First-principles data

zinc(II) oxide, complex of an interstitial H atom and a N-for-O substitution, charge +1, spin 1/2, about Cs symmetry, nucleus: Zn with 3 O at 1.96 to 1.98 Å and 1 N at 1.98 Å, 1.98 Å from the atom with the most spin, mean of 2 alike
functional: DD-PBE0 on HSE06 geometries
eQV_zz/h (⁶⁷Zn): 4.99 MHz
atomic spin population (Voronoi partitioning): 0.011 electrons

monoclinic IGZO in #10, In vacancy defect, Ga and Zn ordered in rows, charge -2, spin 1/2, on the In site with 6 O at a mean 2.19 Å, about Cs symmetry, nucleus: Zn with 5 O at 1.96 to 2.21 Å, 2.02 Å from the atom with the most spin
functional: DD-PBE0 on HSE06 geometries
eQV_zz/h (⁶⁷Zn): -7.97 MHz
atomic spin population (Voronoi partitioning): 0.006 electrons